First-principles data

Calculations on a substitutional cobalt impurity at the nickel site in RuPt2NiAl4 (I4/mmm) (1 in every 4 substituted) with MACE-MPA-0 (machine-learned potential) yield a substitutional energy of 0.17 eV. With r2SCAN meta-GGA, we obtain for a substitutional rhodium impurity at the copper site (site 1 of 2) in famatinite-type Cu3AsSe4 (1 in every 12 substituted) a substitutional energy of 0.58 eV. Calculations on a substitutional indium impurity at the zinc site in BaAuZn2Si (I4mm) (1 in every 10 substituted) with DFT (PBEsol) yield a substitutional energy of -0.02 eV. Calculations on a substitutional calcium impurity at the tantalum site in TaPd (P4/nmm) (1 in every 16 substituted) with HSE06 hybrid DFT yield a substitutional energy of 1.46 eV.